First-principles data

According to r2SCAN0, ordered Al0.6In0.4As0.6Sb0.4 [Cm] (remark: doubtful: it includes the strain energy of another functional's geometry) has an E_mix (ref. In5As3Sb2 and Al5As3Sb2, both Cm) of 10.94 meV/atom.